At the r2SCAN level, BaGa₂Al₂ (space group #139) shows an interband imaginary permittivity ε″ at 0.5 eV of 47, an interband imaginary permittivity ε″ at 0.75 eV of 25, an interband imaginary permittivity ε″ at 1 eV of 22, an interband imaginary permittivity ε″ at 1.25 eV of 21, an interband imaginary permittivity ε″ at 1.5 eV of 27 and an interband imaginary permittivity ε″ at 2 eV of 26. According to r2SCAN+rVV10, ZrBi₂ (space group #140) has an interband imaginary permittivity ε″ at 0.5 eV of 33, an interband imaginary permittivity ε″ at 0.75 eV of 40, an interband imaginary permittivity ε″ at 1 eV of 31, an interband imaginary permittivity ε″ at 1.25 eV of 33, an interband imaginary permittivity ε″ at 1.5 eV of 31 and an interband imaginary permittivity ε″ at 2 eV of 33. According to r2SCAN, La₆InGa₅ (space group #71) has an interband imaginary permittivity ε″ at 3 eV of 10 and an interband imaginary permittivity ε″ at 5 eV of 6.9. At the r2SCAN level, TiMo₈ (space group #139) shows an interband imaginary permittivity ε″ at 3 eV of 23 and an interband imaginary permittivity ε″ at 5 eV of 19. According to r2SCAN, La₄Y₃ (space group #139) has an interband imaginary permittivity ε″ at 0.5 eV of 45, an interband imaginary permittivity ε″ at 0.75 eV of 33, an interband imaginary permittivity ε″ at 1 eV of 39, an interband imaginary permittivity ε″ at 1.25 eV of 37, an interband imaginary permittivity ε″ at 1.5 eV of 29 and an interband imaginary permittivity ε″ at 2 eV of 21. At the r2SCAN level, Ru₃P₂ (space group #164) shows an interband imaginary permittivity ε″ at 0.5 eV of 62, an interband imaginary permittivity ε″ at 0.75 eV of 30, an interband imaginary permittivity ε″ at 1 eV of 17, an interband imaginary permittivity ε″ at 1.25 eV of 12, an interband imaginary permittivity ε″ at 1.5 eV of 9.5 and an interband imaginary permittivity ε″ at 2 eV of 16. At the r2SCAN level, Mg₂PdSi (space group #194) shows an interband imaginary permittivity ε″ at 0.5 eV of 19, an interband imaginary permittivity ε″ at 0.75 eV of 10, an interband imaginary permittivity ε″ at 1 eV of 7.1, an interband imaginary permittivity ε″ at 1.25 eV of 9.1, an interband imaginary permittivity ε″ at 1.5 eV of 13 and an interband imaginary permittivity ε″ at 2 eV of 20. According to r2SCAN, Gd₂IrPb (space group #123) has an interband imaginary permittivity ε″ at 3 eV of 14 and an interband imaginary permittivity ε″ at 5 eV of 9.1.